Calculations on Pt2Se3 (R-3m) with BEEF-vdW yield an average volume per atom of 21.9 Å³/atom.
With HSE12, we obtain for Zn₄IrMn (No. 71) (remark: not the ground state) an average volume per atom of 14.2 Å³/atom.
With SevenNet-l3i5 (machine-learned potential), we obtain for CuNi₅P (No. 123) (remark: without LO-TO splitting) a highest phonon wavenumber at q = 0 (without LO–TO splitting) of 340 cm^-1.
Calculations on Cu₂Ru₂Co₃ (No. 12) with r²SCAN (remark: doubtful) yield an average volume per atom of 12.0 Å³/atom.
With SOGGA, we obtain for MnCo₂La₆ (No. 162) an enthalpy of formation of 0.15 eV/atom.
With GAM, we obtain for ordered PdS₀.₅Se₀.₅ (No. 115) an enthalpy of formation of -0.16 eV/atom.
With AM05, we obtain for Ru₂MoTi (No. 123) (under biaxial strain of +1.6% in the (100) plane, other dimensions fixed) (remark: doubtful: the average over energy may be far from the value at the Fermi level itself, and can even change the other way) an average DOS within approximately ±0.2 eV of the Fermi level of 0.798 states/eV per atom.
With r²SCAN, we obtain for Mn4FeRu3Ni4Al4 (P-43m) a magnetic moment of 1.02 Bohr magnetons per atom.
Calculations on Sr2Zn4GeSi3 (P-4m2) with PBEsol+D3 (remark: doubtful: it includes the strain energy of another functional's geometry) yield an enthalpy of formation of -0.34 eV/atom.
With r2SCAN-L, we obtain for Ti₂BN (No. 63) (+1.5% axial strain in the [010] direction) an average DOS within approximately ±0.2 eV of the Fermi level of 0.385 states/eV per atom.
With GGA-PBEsol, we obtain for NiLi₂Br₅ (No. 8) (under biaxial strain of +1.6% in the (010) plane, other dimensions fixed) a magnetic moment of 0.00 Bohr magnetons per atom.
With rVV10, we obtain for RuCaAs (No. 129) a crystal density of 5.831 g/cm^3, an average nearest-neighbor distance of 2.711 angstrom, a lattice parameter along the a axis of 4.250 angstrom, a c of 6.813 angstrom and an average Ca-site bond length (8 nearest neighbors) of 3.089 angstrom.